Computed values

Compound, Space group, Case, Method, Result
triclinic Hf2Zr2RuRh3, "P1, no. 1", -, AM05, density of states within about 0.4 eV of the Fermi energy 0.498 states/eV per atom
monoclinic IrRh5Al8, "P2/m, no. 10", +0.75% (001) biaxial strain, DFT (PBEsol), density of states within about 0.4 eV of the Fermi energy 0.430 states/eV per atom; energy relative to the unstrained structure 1.481 meV per atom; ⟨σ∥⟩ (tension positive) 2.136 GPa
tetragonal TiRu5CoAl5, "I-4m2, no. 119", -, DFT (PBEsol), density of states within about 0.4 eV of the Fermi energy 0.686 states/eV per atom
monoclinic Hg3SnPb2As3Sb3, "Cm, no. 8", -, r2SCAN meta-GGA, density of states within about 0.4 eV of the Fermi energy 0.157 states/eV per atom; Hill-averaged shear modulus GH 14.37 GPa; VRH Young's modulus 38.56 GPa; Poisson's ratio (Voigt–Reuss–Hill average) 0.342; longitudinal acoustic velocity (polycrystalline average) 2.862 km/s; transverse acoustic velocity vT in polycrystalline form 1.403 km/s
tetragonal Fe2Ni9Si, "P4/mmm, no. 123", -, HSE06 hybrid DFT, density of states within about 0.4 eV of the Fermi energy 0.234 states/eV per atom; spin polarization P close to the Fermi level 12.18 %; largest on-site spin moment 3.559 μB
Pt7Ni, Fm-3m, spins alternating (001) planes, r2SCAN meta-GGA, density of states within about 0.4 eV of the Fermi energy 1.329 states/eV per atom; largest on-site spin moment 1.023 μB
orthorhombic WNi2Si3, "Pmc21, no. 26", -0.75% (100) biaxial strain, r2SCAN meta-GGA, density of states within about 0.4 eV of the Fermi energy 0.224 states/eV per atom; energy relative to the unstrained structure 1.357 meV per atom; ⟨σ∥⟩ (tension positive) -2.205 GPa
Zr4AlIn, Pmmn, -, HSE06 hybrid DFT, density of states within about 0.4 eV of the Fermi energy 0.740 states/eV per atom
Co2RuNiCu3, Fmm2, I4mm order with 0% unlike pairs, vdW-DF2, density of states within about 0.4 eV of the Fermi energy 0.942 states/eV per atom; spin polarization P close to the Fermi level -27.51 %; largest on-site spin moment 1.466 μB
Ni7Zn3, C2/m, spins ferromagnetic, r2SCAN meta-GGA, density of states within about 0.4 eV of the Fermi energy 0.793 states/eV per atom; spin polarization P close to the Fermi level -46.36 %; largest on-site spin moment 0.490 μB
tetragonal In2Pt, "I4/mcm, no. 140", -, WC, density of states within about 0.4 eV of the Fermi energy 0.401 states/eV per atom
Sc6CoZn5, Immm, -, DFT (PBEsol), density of states within about 0.4 eV of the Fermi energy 0.713 states/eV per atom
orthorhombic WO2, "Pbcn, no. 60", -, TASK, density of states within about 0.4 eV of the Fermi energy 0.187 states/eV per atom
V2Ir3Zn, P4/mmm, on the lattice of V2Au3Zn, DFT-LDA, density of states within about 0.4 eV of the Fermi energy 1.004 states/eV per atom
trigonal InGa5N5As, "P3m1, no. 156", -, r2SCAN+rVV10, density of states within about 0.4 eV of the Fermi energy 0.094 states/eV per atom
FeCoPd4Ni10, C2/m, +1% uniaxial strain along [010], r2SCAN meta-GGA, density of states within about 0.4 eV of the Fermi energy 0.989 states/eV per atom; spin polarization P close to the Fermi level -66.54 %; largest on-site spin moment 3.125 μB; energy relative to the unstrained structure 0.797 meV per atom; axial stress under uniaxial loading (tensile positive) 2.024 GPa
In4Sn4BiSb3, P3m1, -, MS0, density of states within about 0.4 eV of the Fermi energy 0.421 states/eV per atom
In7Pb5, Pmm2, -, r2SCAN+SOC, density of states within about 0.4 eV of the Fermi energy 0.446 states/eV per atom
Ti2VMoTe8, Pmm2, -, BEEF-vdW, density of states within about 0.4 eV of the Fermi energy 0.583 states/eV per atom; spin polarization P close to the Fermi level -9.24 %; largest on-site spin moment 0.830 μB
monoclinic Ag8SbP2, "C2/m, no. 12", -, DFT-LDA, density of states within about 0.4 eV of the Fermi energy 0.244 states/eV per atom
hexagonal TaW3Se8, "P-6m2, no. 187", -1.6% (0001) biaxial strain, r2SCAN meta-GGA, density of states within about 0.4 eV of the Fermi energy 0.228 states/eV per atom
monoclinic CuGeO3, "P21/c, no. 14", -, DFT (PBEsol), density of states within about 0.4 eV of the Fermi energy 0.452 states/eV per atom
TaNb2Si6, C222, -, DFT (PBEsol), density of states within about 0.4 eV of the Fermi energy 0.321 states/eV per atom
Mg8Cu5AuGe2, C2/m, at 2 GPa, r2SCAN meta-GGA, density of states within about 0.4 eV of the Fermi energy 0.263 states/eV per atom